Simulation summary

crystal  space group  system  theory  result
TiGeSi2N4O2  P1  uniaxially strained by +2% along [010], zero transverse strain  PET-OMAD-S (machine-learned potential)  strain energy per atom 3.328 meV per atom; σ (uniaxial, tension positive) 3.904 GPa
Ba2ZrTiO6  Fm-3m  biaxially strained by +1.5% in the (001) plane  SCAN  strain energy per atom 6.272 meV per atom; average in-plane stress (σxx + σyy)/2 (tensile > 0) 4.918 GPa
Ti3Ni4  R-3  +3.38% shear strain between [11-20] and [1-100]  PET-OMAD-S (machine-learned potential)  strain energy per atom 1.779 meV per atom; shear stress 1.331 GPa
Ba2SrTi3O9  Cmmm  +1.2% axial strain in the [100] direction  rigid-ion Morse (force field)  strain energy per atom 1.300 meV per atom; σ (uniaxial, tension positive) 2.762 GPa